Simulation summary

Crystal, Case, Functional, Remark, ⁶⁷Zn NQCC (C_Q) [MHz], η (EFG)
InGaZnO₄ quenched into the amorphous state at 270 K ps⁻¹, "Zn atom (bonded to 4 O; 3.84 Å from the defect) at interstitial H (charge -1; as H on metal; nearest metals Zn at 1.7 Å, In at 2.0 Å, Zn at 2.1 Å, Ga at 2.7 Å and Ga at 3.4 Å)", r2SCAN, such values missed their lab check; a learned potential made the glass; usually not the lowest form at this charge, 26.2, 0.80